Computed values

crystal; symmetry; system; functional; result
KMn4Fe2O12H; C2/m; -; r²SCAN+U; magnetic moment 0.1 Bohr magnetons per atom
Ge3Sb16Se30; P3m1; orbitals: Ge Sb Se; r²SCAN+rVV10; "Ge s contribution to the monolayer valence band maximum 0.00 %; monolayer VBM Ge(p) fraction 0.00 %; Sb s contribution to the monolayer valence band maximum 18 %; monolayer VBM Sb(p) fraction 3 %; Se s contribution to the monolayer valence band maximum 0.00 %; monolayer VBM Se(p) fraction 76 %"
Be19Rh40Si21; P4/mmm; -; r²SCAN; magnetic moment 0.0 Bohr magnetons per atom
W2ZrN4; P-31m; -; r²SCAN+rVV10; formation energy per atom -1.1 eV atom⁻¹